{"compound": "perovskite LaLuO3", "system": "stress-free, space group Pnma, pseudocubic axes a ≤ b ≤ c", "method": "PBEsol on r2SCAN+rVV10 geometries", "remark": "not checked against measurements", "mean Z*_aa(La) [e]": 3.81, "mean Born charge of lanthanum in the b direction [e]": 4.30, "⟨Z*_cc⟩ of La [e]": 4.30, "mean Z*_aa(Lu) [e]": 3.79, "mean Born charge of lutetium in the b direction [e]": 3.84, "⟨Z*_cc⟩ of Lu [e]": 3.84}
{"compound": "NbBr4", "space_group": "C2/m, no. 12", "method": "RPBE//rev-vdW-DF2", "remark": "on a k-mesh that can miss the band edges", "theoretical energy gap [eV]": 0.84}
{"compound": "amorphous In-Zn mixed oxide with a molar In-to-Zn ratio of 2:1", "system": "Zn atom (neighbours O at 1.91, 1.91 and 1.93 Å; H at 1.66 Å; nearest metal In at 2.87 Å; 1.66 Å from the defect) at interstitial H (charge -1; as H on metal; nearest metals Zn at 1.7 Å, In at 2.0 Å, Zn at 2.7 Å, In at 2.8 Å and In at 3.2 Å)", "method": "HSE06 on r2SCAN geometries", "remark": "such values missed their lab check; a learned potential made the glass; usually not the lowest form at this charge", "⁶⁷Zn NQCC (C_Q) [MHz]": 16.7, "quadrupolar asymmetry": 0.51}
{"compound": "O2/Ru(10-11)", "method": "r2SCAN+rVV10//rev-vdW-DF2", "remark": "the same calculation in rev-vdW-DF2 missed its lab check; some starts fell apart, so it may be short-lived", "adsorption energy ΔE_ads (exothermic negative) [eV]": -2.37, "formation energy with H2O(g) and H2(g) as reference states [eV]": 2.60}
{"compound": "amorphous HfO2 film surface with an areal OH density of 6.7/nm²", "system": "reaction O-H* + MoCl5 → O-MoCl4* + HCl at a full inhibitor layer of acetylacetone (enol) (bound by Hacac + OH* → C5H7O2* + H2O; 3.3 per nm²), less one molecule per cell,, 1.19 nm² periodic slab, gas held at 10 Pa", "method": "transition-state theory on optB88-vdW//r2SCAN+rVV10", "remark": "not checked against measurements; one patch of a glass that a learned potential made; with estimated vibrations", "log10(net TOF / s⁻¹) at 250 °C, without competing reactions": 2.1, "log10(net TOF / s⁻¹) at 400 °C, without competing reactions": 1.5, "log10(net TOF / s⁻¹) at 550 °C, without competing reactions": 1.1}
{"compound": "Si0.5Ge0.5(100)-(2×1) with one H per dimer atom", "system": "etch step H(g) → H (on its neighbour Ge), with the surface's Ge-Ge parted (the first reaction of H• near the Ge-Ge back bond of (*Ge)2(*SiH)GeH), simulation cell with a 1.22 nm² cross-section parallel to the surface", "method": "HSE06-D3(BJ)//r2SCAN+rVV10", "remark": "not checked against measurements; one random arrangement of the alloy", "reaction energy with the separated reactants as the zero of energy [eV]": -0.94}
{"compound": "reaction SiN(CH3)2* + H* → HN(CH3)2* + Si* on Ru/Si-terminated CsCl-type RuSi(110)", "method": "rev-vdW-DF2", "remark": "this method missed its lab check; the saddle is only one stage's, and another may be higher; DFT didn't follow the whole path", "activation energy relative to the separately adsorbed reactants [eV]": 1.70}
{"compound": "ferroelectric LiTaO3", "space_group": "R3c, no. 161", "system": "Na substituting for Li (Na_Li)", "method": "DFT-r2SCAN", "remark": "this charge state isn't settled", "on-site magnetic moment of Na in the +3 charge state, integrated over the PAW sphere [μ_B]": 0.00}
{"compound": "beta-Si3N4", "space_group": "P6_3/m, no. 176", "system": "P-vacancy pair (P_Si–V_N), charge -3, spin 1/2, on the N site with 3 Si at a mean 1.74 Å, about Cs symmetry, nucleus: Si with 4 N at 1.63 to 1.78 Å, 4.07 Å from the atom with the most spin", "method": "DFT-HSE06", "remark": "its atoms moved far from the named sites", "net spin within the atom's Voronoi cell [electrons]": 0.013, "atomic s spin population ρ_s (PAW sphere) [electrons]": 0.003, "net p-electron spin within the atom's projector augmented-wave sphere [electrons]": 0.004, "d-projected spin magnetization within the atom's PAW sphere [electrons]": 0.004}
{"compound": "hydroxyl-covered wurtzite-type ZnO(0001) bearing 5.6 bridge-bonded OH groups per square nanometer", "system": "Zn atom (in HOZn; bonded to O, and to 2 O of the surface) of the adsorbed product of the step O-ZnEt* + H2O → O-Zn(OH)* + C2H6 (earlier: ZnEt2 binds at O-H and loses Et as C2H6), surface coverage 0.92 nm⁻²", "method": "HSE06 ΔSCF on r2SCAN+rVV10 geometries", "remark": "its lab check passed, but had no case like this; the slab has an unscreened polarization field; the slab's own field lowers the top's lines by roughly 0.2 eV against the substrate's; the product may have lower forms", "zinc 2p3/2 core-electron binding energy shift (ΔCEBE) from the same level in the substrate [eV]": 1.12}
{"compound": "the reaction CH3N(CH)CCHN(CH2)CH2* → CH3N(C)CCHN(CH2)CH2* + H* on Ni-terminated δ-Ni2Si(100) (axes b < a < c)", "method": "rev-vdW-DF2", "remark": "this method missed its lab check", "energy barrier for the surface reaction from the adsorbed initial state [eV]": 0.84}
{"compound": "the gas-phase dissociative ionization e⁻ + SiMe2(OSiMe3) → SiMe(OSiMe3)⁺ + CH3 + 2 e⁻", "method": "B2GP-PLYP-D3(BJ)//ωB97X-D3(BJ)", "remark": "not checked against measurements", "0 K thermochemical threshold energy [eV]": 9.74}
{"compound": "isolated Ru adatom on TiN(111) with F adsorbed at full coverage on the would-be N sites of the next layer", "method": "r2SCAN+rVV10", "remark": "this method missed its lab check on barriers; an idealized termination", "hopping barrier along the easiest diffusion direction [eV]": 1.102}
{"compound": "amorphous InGaZnO4 of low density (5.24 g/cm³)", "system": "O atom (neighbours Ga at 1.89 Å (which has 4 O), In at 2.03 Å (4 O), Zn at 2.09 Å (4 O); 2.01 Å from the defect) at an O vacancy (charge 0; the missing O was bonded to 1 In, 2 Ga and 1 Zn; nearest metals Zn at 1.7 Å, Ga at 1.8 Å, Ga at 1.9 Å, In at 2.5 Å and Zn at 3.7 Å), 1 eV broadening, energy scale calibrated to ZnO's measured peak", "method": "r2SCAN with a full core hole", "remark": "such values missed their lab check; a learned potential made the glass", "O K-edge absorption onset at a cross section of 0.25 Mb [eV]": 530.79, "centroid energy of the O K-edge absorption spectrum between 528 and 548 eV [eV]": 538.52, "energy position of peak 1 of 3 in the O K-edge X-ray absorption near-edge structure [eV]": 532.3, "E_peak (O K-edge XAS, 2nd of 3 peaks) [eV]": 536.3, "position of the 3rd of 3 oxygen K-edge X-ray absorption peaks [eV]": 538.6}
{"compound": "added Zn atom in a-SiCN:H (H content 21 at.%)", "system": "total charge +2, E_F halfway between the band edges, sample mean over cells with the metal at each cell's lowest-energy site", "method": "r2SCAN+rVV10 on r2SCAN geometries", "remark": "not checked against measurements; the glass is a bond-switching model; the guest binds to a flaw of the glass in some cells; the glass settled further in some cells", "solution energy relative to bulk Zn [eV]": 1.72, "E_sol vs. isolated Zn atom [eV]": 0.04}
{"compound": "dissociation of adsorbed cyclo[CH(SiI3)CHCHCHCH] into adsorbed Cp and SiI3 on the Si-terminated C49-TiSi2(021) surface (lattice parameters a < c < b)", "method": "harmonic transition-state theory on RPBE//rev-vdW-DF2", "remark": "the reactant is unbound in this method, so this means little", "log10 k_fwd (s⁻¹) at 200 °C": 3.1, "log10 k_fwd (s⁻¹) at 300 °C": 5.1, "log10 k_fwd (s⁻¹) at 400 °C": 6.4}
{"compound": "amorphous In-Zn oxide (In:Zn = 1:1)", "system": "O atom (bonded to 4 In; 3.07 Å from the defect) at interstitial H (charge -1; as a hydroxyl; nearest metals In at 2.3 Å, In at 2.7 Å, Zn at 2.8 Å, In at 2.8 Å and Zn at 3.0 Å)", "method": "HSE06 on r2SCAN geometries", "remark": "such values missed their lab check; a learned potential made the glass; it may ionize in a larger cell; metals trap two of the electrons, and in HSE06 such forms are almost never as stable as charge +1; includes a lasting rearrangement of the glass", "nuclear quadrupole coupling constant C_Q of ¹⁷O [MHz]": -2.26}
{"compound": "As2Se3", "space_group": "C2/m, no. 12", "system": "Zr substituting for As (Zr_As), 4i Wyckoff site, 6 Se neighbours, mean distance 2.68 Å, chemical potentials set to the elemental phases", "method": "r2SCAN+rVV10 with HSE06 band edges", "remark": "not checked against measurements", "formation energy with the Fermi level at midgap [eV]": -3.94, "lowest-formation-energy charge state at midgap [e]": 1}
{"compound": "gaseous CoO2", "system": "name: cobalt dioxide", "method": "PBE0-D3(BJ)//ωB97X-D3(BJ)", "remark": "a ground state's spin is unsure", "sextet energy relative to the quartet (without ZPE) [eV]": 0.13}
{"compound": "the gas-phase oxidative addition Cu(hfac) + H2 → CuH2(hfac)", "system": "hfac: hexafluoroacetylacetonate", "method": "ωB97X-D3(BJ)", "remark": "a species has a lower, rearranged form; a species is a high-lying triplet, not what would really form", "Hirshfeld charge on Cu in the product [e]": 0.54}
{"compound": "Ti2Sn3", "space_group": "Cmce", "system": "r2SCAN structure, axes a < c < b", "method": "DFT-PBEsol", "ballistic-limit conductance per cross-sectional area, current crossing the (111) plane [×10¹⁵ S/m²]": 0.245}
{"compound": "SrTiO3 perovskite", "system": "(110) film at +1% biaxial strain, space group Cc, pseudocubic axes a ≤ b, single domain at 0 K and fixed strain", "method": "DFT (LDA)", "remark": "the same calculation in r2SCAN+rVV10 missed its lab check; seems to include a switch that may be irreversible; the cell is polar, so this may be a frozen ferroelectric's response; omits the quantum motion that keeps real SrTiO3 non-polar", "large-signal out-of-plane permittivity over ±1 MV/cm": 239, "out-of-plane induced polarization at 1 MV/cm (stiffer sense) [μC cm⁻²]": 13.94, "out-of-plane energy storage density at 1 MV/cm (stiffer polarity) [J/cm³]": 5.41}
{"compound": "aqueous cleavage of the Si-N bond of Si(OH)3-NHSiH3 (a cluster model of silicon nitride) by NH2OH (by its O)", "system": "3 additional explicit water molecules, 1 M etchant, associative mechanism", "method": "LC-ωPBE-D3(BJ)/SMD//B3LYP-D4", "remark": "this method missed its lab check", "G(product complex) − G(separated reactants) at 25 °C [kJ/mol]": 3.8}
{"compound": "δ-ZnCl2(100) surface", "system": "reaction Zn* + 2 Cl* + en(g) → Zn vacancy + ZnCl2(en)(g) (en = ethylenediamine) at a top Zn atom (originally bonded to 4 Cl), simulation cell with a 1.82 nm² cross-section parallel to the surface", "method": "ωB97M-V//r2SCAN+rVV10", "remark": "not checked against measurements", "overall reaction energy per removed atom [eV]": 0.80}
{"compound": "amorphous Si2N2O with 1.7 NH2, 3.4 OH and 3.4 NH per nm²", "system": "etch step (*NH)2(*O)SiF + HF(g) → (*NH)(*O)SiF2 + *NH2 (HF breaking the Si-N back bond), at the Si that starts bonded to F at 1.59, O at 1.64, N at 1.69 and N at 1.71 Å, whose 1.71 Å bond breaks, 1.18 nm² cell", "method": "RPBE//r2SCAN+rVV10", "remark": "not checked against measurements; one patch of a glass that a learned potential made; one site of one small amorphous model; the surface is metastable, as it has a lower form", "ΔE_ads prior to reaction (< 0 when bound) [eV]": -0.36}
{"compound": "the reaction HCl* + O* → OH* + Cl* on Mo(110)", "method": "harmonic transition-state theory on rev-vdW-DF2", "remark": "this method missed its lab check on barriers; no saddle, as the path falls straight to the products", "log10 of the forward reaction rate per site in s⁻¹ at unit coverages and 200 °C": 13.0, "log10 of the forward reaction rate per site in s⁻¹ at unit coverages and 300 °C": 12.9, "log10 of the forward reaction rate per site in s⁻¹ at unit coverages and 400 °C": 12.9, "lg(k_rev/s⁻¹) at 300 °C, site-normalised, unit coverages": 3.4}
{"compound": "gas-phase ion-pair formation e⁻ + BMeBr → BMe⁺ + Br⁻ + e⁻", "method": "PBE0-D3(BJ)//ωB97X-D3(BJ)", "remark": "not checked against measurements", "0 K thermochemical threshold energy [eV]": 8.87}
{"compound": "bixbyite In2O3", "system": "Mo substituting for In (Mo_In), Wyckoff 24d, CN = 6 (O), d_avg = 2.19 Å", "method": "DFT-r2SCAN", "minimum Mo–O interatomic distance in charge state +3 [angstrom]": 1.86, "Mo displacement from the ideal lattice site, charge state +3 [angstrom]": 0.06, "minimum Mo–O interatomic distance in charge state +2 [angstrom]": 1.90, "Mo displacement from the ideal lattice site, charge state +2 [angstrom]": 0.04, "minimum Mo–O interatomic distance in charge state +1 [angstrom]": 2.01, "Mo displacement from the ideal lattice site, charge state +1 [angstrom]": 0.02}
{"compound": "diamond cubic Si", "space_group": "Fd-3m", "system": "S on Si's site, charge +1, spin 1/2, about C3v symmetry, nucleus: Si with 4 Si at 2.36 to 2.37 Å, 8.06 Å from the atom with the most spin, mean of 3 alike", "method": "DD-PBE0 on HSE06 geometries", "net spin within the atom's Voronoi cell [electrons]": 0.005}
{"compound": "glassy MgSiO3", "system": "reaction Mg-O + H2O → Mg-OH + H-O of one molecule with one Mg-O bond, one typical site with d(Mg–O) = 1.99 Å, CN(attacked Mg) = 5 O, CN(leaving O) = 1 Si + 2 Mg, angles at O = 121° and 145° to this bond", "method": "r2SCAN+rVV10", "remark": "not checked against measurements; a learned potential made the glass; other bonds change too; the search is unsure in glasses with a metal", "E(pre-reaction complex) − E(empty glass) − E(free molecule) [eV]": -0.45}
{"compound": "bare Cu(111)", "system": "reaction C4H9S* → C4H9* + S* at a full inhibitor layer of butanethiol (bound by BuSH → C4H9S* + ½ H2; 6.1 per nm²), 1.48 nm² cell", "method": "transition-state theory on optB88-vdW//r2SCAN+rVV10", "remark": "r2SCAN+rVV10 missed its lab check on layers' densities and losses; the product can fall back, so it assumes a further step that takes 1 s; the products may lie far above their lowest places", "log10(net TOF / s⁻¹) at 150 °C, without competing reactions": -14.8, "log10(net TOF / s⁻¹) at 250 °C, without competing reactions": -12.0, "log10(net TOF / s⁻¹) at 350 °C, without competing reactions": -10.1, "log10(net TOF / s⁻¹) at 450 °C, without competing reactions": -8.7}
{"compound": "SrIn3", "space_group": "P6_3/mmc, no. 194", "system": "r2SCAN lattice parameters and atomic positions", "method": "LAK", "ballistic-limit conductance per cross-sectional area, current crossing the (0001) plane [×10¹⁵ S/m²]": 0.635, "ballistic-limit conductance per cross-sectional area, current crossing the (10-10) plane [×10¹⁵ S/m²]": 0.437, "ballistic-limit conductance per cross-sectional area, current crossing the (11-20) plane [×10¹⁵ S/m²]": 0.453, "ballistic-limit conductance per cross-sectional area, current crossing the (10-11) plane [×10¹⁵ S/m²]": 0.594}